{"formula": "Hf3ZrS8", "sg": "I-42m", "xc": "PBEsol", "E_form [eV atom⁻¹]": -1.39}